Calculated properties

baddeleyite-type HfO2, Ca–Cu defect pair (Ca_Hf–Cu_i), charge 0, spin 1/2, about C1 symmetry, nucleus: O with 1 Cu at 1.93 Å and 3 Hf at 2.14 to 2.21 Å, 1.93 Å from the atom with the most spin; HSE; ¹⁷O A_iso -32.5 MHz; uniaxial hyperfine constant b of the oxygen-17 nucleus (A∥ = a + 2b) -15.6 MHz; electric quadrupole interaction constant eQV_zz/h of O-17 -2.92 MHz; EFG asymmetry (V_xx − V_yy)/V_zz 0.56; spin density integrated over the atom's Voronoi cell 0.084 electrons; s-projected spin magnetization within the atom's PAW sphere 0.004 electrons
unsaturated Ge bond with Ge_2Si back-bonds near the SiO2/Si0.25Ge0.75(001) interface, Si0.25Ge0.75 being strain-free, 0.5 Å into the Si0.25Ge0.75 from interface 2, total charge 0, reaction: Ge• + HF → Ge-F + H; r2SCAN+rVV10 (remark: one path at one site in one model; a route with other bond changes is lower; not checked against measurements); E_a,fwd 1.83 eV; reverse activation energy 0.42 eV
near-interface Zn_Al in an a-Al2O3/a-InGa3Zn2O8 stack, site in the amorphous Al2O3 film, 0.2 Å off interface 2, CN = 4 (O); TASK (remark: one site in one model; involves a charge at which the stack's own anions bond to each other; the same calculation in HSE06 missed its lab check); defect effective U parameter centered on charge state 0 0.40 eV
alpha-Al2O3 (R-3c), C on Al's site next to Ga on Al's site, charge +2, spin 1/2, about C1 symmetry, nucleus: C with 3 O at 1.28 to 1.30 Å, part of the defect, 2.87 Å from the atom with the most spin; r2SCAN on HSE06 geometries; spin density integrated over the atom's Voronoi cell 0.000 electrons
amorphous SiO_x (x = 1.75) in a supercell of composition Si40O70, reaction Si-Si + HBr → Si-Br + H-Si of one molecule with one Si-Si bond, attack on Si bonded to 3 O and 1 Si at one representative 2.35 Å bond, displacing Si bonded to 3 O and 1 Si at 106°, 109° and 117° to the breaking bond; r2SCAN+rVV10 (remark: this method missed its lab check on reaction energies; the glass is a bond-switching model; other bonds change too); ΔG_rxn (25 °C, each gas at 1 bar) 1.47 eV; ΔG_rxn (400 °C, each gas at 1 bar) 2.07 eV; ΔG_rxn (900 °C, each gas at 1 bar) 2.85 eV
tetragonal (P42/nmc) ZrO2 with 12.5% Al on the cation sublattice and 3.12% compensating vacancies on the O sublattice, the dopants clustered on neighbouring sites, fully relaxed Zr28Al4O62 supercell; r2SCAN+rVV10 (remark: not checked against measurements); smallest pseudocubic lattice constant 5.058 angstrom; median of the three pseudocubic lattice parameters 5.060 angstrom; longest cell edge in the pseudocubic setting 5.184 angstrom
an O vacancy near the interface of Al2O3 on As-terminated GaAs(001), 5.9 Å into the amorphous Al2O3 from interface 1, the upper As-terminated (001) face of GaAs against Al2O3, at a site bonded to 3 Al, Fermi level at the VBM of GaAs, against O2 molecules; HSE (remark: one site in one model; not checked against measurements); E^f (q = 0) 6.27 eV
TiC (Fm-3m), Rh migration by the interstitial mechanism; PBEsol on r2SCAN geometries (remark: not checked against measurements); barrier to long-range 3D migration 1.82 eV; solution energy at the highest saddle point, relative to bulk Rh 8.60 eV; E_int − E_min, with E_int for the true interstitial and E_min for the lowest-energy form, on a host site 1.83 eV; migration barrier for purely interstitial diffusion, without occupying a host lattice site 0.41 eV
thermal ALD of Ir on Ir(211) from Ir(acac)(CO)2, then O3, doses: 10 Pa for 2 s then 100 Pa for 10 s, with 5 s purges, acac: acetylacetonate; a mean-field microkinetic model on RPBE//rev-vdW-DF2 (worse than guessing on published processes) (remark: this model missed its lab check; every site acts as a step edge in the model; the precursor already loosens a ligand as it lands; the model has no sink for the precursor's carbon, so any that stays limits growth; crowding rests on a rough rule; etching, with solid C favoured; that may be false, as this functional puts deposition too far uphill; etching may be this functional's error); net GPC (Ir, 200 °C) -5.8e+06 atoms/nm²
a free-standing (101) film of 5 cation layers cut from tetragonal (P42/nmc) ZrO2, indexed on a 3.6 × 3.6 × 5.2 Å cell, with 4 × (O added as a peroxide) on each face per 45 Å² cell; one-shot HSE06 on r2SCAN+rVV10 orbitals and geometries (remark: not checked against measurements; it may have no barrier to the lower form; only metastable); γ_surf (mean of both faces, relative to the crystal and free O2 at 0 K) 2.10 J/m2; E_form from bulk monoclinic P21/c and free molecular O2 at 0 K 692.8 meV per cation; energy of the peroxide-bearing film minus that of the bare film and the O2 consumed, per added O 0.667 eV; ΔIP vs. bare film (bulk VBM reference, mean of both surfaces) 0.38 eV
non-crystalline In-Ga oxide of metal composition In:Ga = 3:1, metal with a share of the trapped electrons at interstitial H (charge -1; with two electrons trapped on metals); HSE06 ΔSCF on r2SCAN geometries (remark: not checked against measurements; a learned potential made the glass; without the cell's charged background, about 0.2 eV higher per unit of positive charge; most sites may ionize in a larger cell; some sites aren't minima in HSE06; most sites include a lasting rearrangement of the glass; most sites are probably less stable than at charge +1); mean shift in In 3d core-electron binding energy (ΔCEBE) across 48 sites where the atom is indium, measured from that element's average in the defect-free film -0.48 eV; lowest In 3d binding energy shift among 48 In sites with respect to the In average in the defect-free film -1.05 eV; maximum ΔE_B(In 3d) over 48 In-occupied sites, referenced to the mean for In in the defect-free film 0.11 eV; mean In 3d core-level binding-energy shift over the 11 sites bonded to 3 O (relative to the In mean in the defect-free film) -0.35 eV; mean In 3d core-level binding-energy shift over the 24 sites bonded to 4 O (relative to the In mean in the defect-free film) -0.46 eV; mean In 3d core-level binding-energy shift over the 13 sites bonded to 5 O (relative to the In mean in the defect-free film) -0.62 eV
amorphous mixed oxide of indium, gallium and zinc in the atomic proportions 1:4:1, Ga atom (bonded to 5 O; 2.97 Å from the defect) at interstitial H (charge -1; as H on metal; nearest metals Ga at 1.7 Å, Zn at 1.8 Å, Ga at 2.8 Å, Ga at 3.0 Å and Ga at 3.1 Å); HSE06 on r2SCAN geometries (remark: such values missed their lab check; a learned potential made the glass; usually not the lowest form at this charge); quadrupole interaction constant C_Q of the ⁷¹Ga nucleus 15.5 MHz
α-cristobalite SiO2(101) with 2.4 OSiMe3 and 2.4 OH per nm², O atom (in a molecule with no bond to the surface; bonded to H and C; accepting an H bond from O, donating an H bond to O) of intact adsorbed BuOH, coverage 0.61 per nm²; HSE06 ΔSCF on r2SCAN+rVV10 geometries (remark: its lab check passed, but had no case like this; one of several forms of this termination); O 1s BE (vs. E_vac of the adsorbate-free surface, one-point calibration to experiment) 537.44 eV; ΔE_B(O 1s) relative to the substrate line 0.21 eV
amorphous mixed oxide of indium, gallium and zinc in the atomic proportions 3:2:1, O atom (neighbours Ga at 1.87 Å (which has 4 O), Zn at 1.95 Å (4 O), In at 2.07 Å (4 O); 3.2 Å from the defect) at an O vacancy (charge +2; the missing O was bonded to 1 In and 2 Ga; nearest metals In at 1.9 Å, Ga at 2.2 Å, Ga at 2.7 Å, Ga at 3.4 Å and Ga at 3.5 Å); r2SCAN ΔSCF (remark: not checked against measurements; a learned potential made the glass; includes a lasting rearrangement of the glass; without the cell's charged background, about 0.2 eV higher per unit of positive charge); ΔBE(O 1s) relative to the O mean in the defect-free film 0.54 eV
gaseous Sn(OtBu)3, name: tris(tert-butoxo)tin; binary-encounter-Bethe (BEB) theory on G0W0 levels//ωB97X-D3(BJ) (remark: not checked against measurements); incident electron energy at maximum ionization cross section 74 eV
VN (P-6m2), dissolved Au, rich limits set by the pure elements or spontaneous vacancies, ignoring other compounds; PBEsol on r2SCAN geometries (remark: not checked against measurements); equilibrium E_a for interstitial diffusion from the ground-state site, V-rich 9.78 eV; equilibrium E_a for interstitial diffusion from the ground-state site, N-rich 12.53 eV
wurtzite GaN (P6_3mc), Zn–Be defect pair (Zn_Ga–Be_i), charge state +1; r²SCAN; N Bader charge averaged over 2 atoms located 1.6 Å from the center of the defect -1.84 e; Bader partial charge q on one nitrogen atom lying 2.5 Å from the defect center -1.59 e; Bader partial charge q on one nitrogen atom lying 2.7 Å from the defect center -1.59 e; Bader partial charge q on one nitrogen atom lying 2.8 Å from the defect center -1.82 e; Ga Bader charge averaged over 2 atoms located 2.8 Å from the center of the defect 1.58 e; Ga Bader charge averaged over 2 atoms located 2.9 Å from the center of the defect 1.60 e
loss of one H atom from adsorbed CH3OH to the Rh(100) surface, leaving CH2OH* and H*; rev-vdW-DF2 (remark: not checked against measurements); reaction energy for separately adsorbed reactants and products -0.23 eV
perovskite PbTiO3, (111) film at 0% biaxial strain, space group Cm, pseudocubic axes a ≤ b ≤ c, single domain at 0 K and fixed strain; GGA-PBEsol (remark: the same calculation in r2SCAN+rVV10 missed its lab check; the cell is polar, so this may be a frozen ferroelectric's response); lowest principal static dielectric constant 31.3; middle eigenvalue of ε_static 333; largest principal component of the total (electronic + ionic) static dielectric tensor 483
low-density a-InGaZnO4 model with ρ = 5.53 g·cm⁻³, Zn atom (bonded to 4 O; to 5 O without the defect; 3.52 Å from the defect) at two interstitial H from a split H2 (charge 0; as one H on metal and a hydroxyl; the metals nearest to either H are Zn at 1.7 Å, Zn at 1.7 Å, Zn at 2.3 Å, Ga at 2.4 Å and Ga at 2.6 Å); r²SCAN (remark: such values missed their lab check; a learned potential made the glass); nuclear quadrupole coupling constant C_Q of ⁶⁷Zn -22.4 MHz; electric-field-gradient (EFG) asymmetry η 0.68
RuSi (Pm-3m), constant hydrostatic P = −2 GPa, tension ∥ [100], other σ_ij relaxed, σ and ε referenced to the state under P alone; r²SCAN (remark: not checked against measurements; in r2SCAN an instability sets in before the peak); ideal tensile strength (ITS, first local maximum in true stress) 29.2 GPa; engineering tensile strain at peak stress 10.9 %
MoCl5 adsorbed on Si-terminated tetragonal MoSi2(112) precovered with 6.5 CH3 per nm², 1.24 nm² cell; r2SCAN+rVV10//rev-vdW-DF2 (remark: the layer has a lower arrangement that the search missed; may include a further rebuilding of the surface; a rough estimate, and no saddle; the path's top lies elsewhere); energy cost of forcing the molecule through the layer, with respect to the gas -0.15 eV
amorphous mixed oxide of indium, gallium and zinc in the atomic proportions 2:1:3, H atom (neighbours In at 1.74 Å (which has 4 O); nearest O at 2.39 and 2.64 Å) at an O vacancy holding two H (charge 0; as two H on metals; the missing O was bonded to 4 In; nearest metals In at 2.2 Å, In at 2.3 Å, In at 2.4 Å, In at 2.8 Å and Zn at 3.0 Å); r²SCAN (remark: such values missed their lab check, which had only other elements; a learned potential made the glass); ²H QCC (C_Q) 0.057 MHz; electric-field-gradient (EFG) asymmetry η 0.02
amorphous In-Ga oxide (In:Ga = 1:2), Ga atom (bonded to 4 O at 1.82 to 1.88 Å), defect-free, quenched sample 3; HSE06 on r2SCAN geometries (remark: such values missed their lab check; a learned potential made the glass); quadrupole interaction constant C_Q of the ⁷¹Ga nucleus -18.9 MHz
the gas-phase dissociative electron attachment e⁻ + Co(NH2)(iPr-amd) → Co(iPr-amd)⁻ + NH2, iPr-amd: N,N'-diisopropylacetamidinato; PBE0-D3(BJ)//ωB97X-D3(BJ) (remark: not checked against measurements; a ground state's spin is unsure); reaction threshold energy from thermochemistry at 0 K 3.15 eV
F/NH-terminated β-Si3N4(0001) (6.0 F/nm², 6.0 NH/nm²), ligand transfer F* + AlCl3 → Cl* + AlFCl2, which hands Cl to a top Si atom (originally bonded to 3 N and 1 F), surface area of 1.50 nm² per cell; ωB97M-V//r2SCAN+rVV10 (remark: r2SCAN+rVV10 missed its lab check on barriers; a higher saddle may lie on the way; the saddle covers only part of the step; the saddle may be that of another motion); barrier height measured from the adsorbed state 0.97 eV; E_TS − E_separated reactants -0.09 eV; activation energy of the reverse reaction, measured from the adsorbed products 0.65 eV; overall barrier including desorption (largest rise from any state to a later one) 1.44 eV
lone Ga adatom on F/Si(111) with every first-layer Si atom bearing one F; HSE06//r2SCAN+rVV10 (remark: the same calculation in r2SCAN+rVV10 missed its lab check on barriers; the program warned about an electronic state; an idealized termination); activation energy for adatom hopping along the easiest direction 0.088 eV
InP (F-43m) with Hg replacing 1.56% of the In atoms (3.1×10²⁰ cm⁻³), without spin-orbit coupling, r2SCAN+rVV10 cell size and shape kept as before doping, periodically spaced neutral dopants; TASK on r2SCAN geometries (remark: the same calculation in HSE06 missed its lab check); blue shift of the absorption edge 0.134 eV; optical effective mass of holes m*_opt 0.524 m_0; bare plasma frequency ω_p 0.898 eV
B diffusion along the Σ5 (001) twist grain boundary in bcc Mo; r²SCAN (remark: this method missed its lab check); excess energy of B on a substitutional site over the most favorable B configuration there 0.86 eV; excess energy of B on an interstitial site over the most favorable B configuration there 0.00 eV
BN (F-43m), recoiling B atom, bonded to 4 N, 184-atom cell at 0 K, kicked about 3° off [100], 53° from pointing at a bonded neighbour, on a line that passes 0.2 Å from the B atom 3.6 Å ahead; r2SCAN molecular dynamics (remark: not checked against measurements); minimum recoil energy to leave any persistent lattice defect 34.2 eV; E_d (Frenkel defect, not necessarily of the primary knock-on atom) 34.2 eV
GaMe3 adsorbed on AlN(10-10), with one NH2 on each top Al and one H on each top N, intact molecule, surface coverage 1.08 nm^-2; RPBE-D3//r2SCAN+rVV10 (remark: not checked against measurements); energy of adsorption, negative when adsorption is favorable -0.93 eV
N vacancy near the interface of SiO2 on Si3N4 (model 2), site in the amorphous Si3N4 film, 6.3 Å off interface 2, CN = 3 (Si); HSE (remark: one site in one model; this method missed its lab check); defect effective U parameter centered on charge state +1 0.40 eV; defect effective U parameter centered on charge state 0 1.09 eV